Calculated properties

[DFT-PBEsol] (2×1) Si(001) with H termination everywhere else, band of the umbrella of GeH3 bonded to Si (2 modes per cell) at the reacting site after the step Ge2H6(g) → GeH3* + GeH3* (at the two atoms of one dimer (bare Si and bare Si)), 2.4 nm² surface cell (remark: the product may have lower forms): harmonic freq. (intensity-weighted avg.) = 734 cm-1
[r2SCAN+rVV10] (101) surface of α-cristobalite SiO₂ with 4.9 Q³ silanols/nm², band of the rock of CH3 bonded to N (mixed with the antisymmetric deformation of CH3 bonded to N; N-C stretch of CH3 bonded to N; the highest in wavenumber of 3 such; one mode per cell) at the reacting site after the step O-Hf(C5H5)(NMe2)2* → O-HfH(C5H5)(NMe2)* + MeN=CH2 (earlier: HfCp(NMe2)3 binds at O-H and loses NMe2 as HNMe2), 1.6 nm² surface cell (remark: such values missed their lab check in r2SCAN+rVV10; the product may have lower forms): wave number (harmonic) = 1286 cm-1